| Formula | Space group | Method | Result |
|---|---|---|---|
| SrPd2SiP | I4mm | r2SCAN | field gradient Vzz (Sr) -0.54 ×10²¹ V/m²; field gradient's asymmetry (Sr) 0.00; quadrupole coupling size (Sr) 3.97 MHz; highest NQR line (Sr) 0.661 MHz; field gradient Vzz (Si) 1.01 ×10²¹ V/m²; field gradient's asymmetry (Si) 0.00 |
| hcp Tc | P63/mmc | r2SCAN | energy of formation 0.00 eV/atom |
| MnVS4 | No. 12 | r2SCAN+rVV10 | plasma frequency 1.96 eV; rms Fermi velocity 3.34 ×10⁵ m/s; resistivity times mean free path 44.9 ×10⁻¹⁶ Ω m²; lowest plasma frequency 1.03 eV; highest plasma frequency 2.43 eV; resistivity times mean free path along best axis 28.1 ×10⁻¹⁶ Ω m² |
| La4As3S | No. 65 | r2SCAN+rVV10 | electrons per atom (filled shells, La 5d) 1.9; electrons per atom (filled shells, La 4f) 0.2; band centre from the Fermi level (filled shells, La 4f) -2.17 eV; electrons per atom (filled shells, As 4s) 1.5; band centre from the Fermi level (filled shells, As 4s) -10.33 eV; electrons per atom (filled shells, As 4p) 3.8 |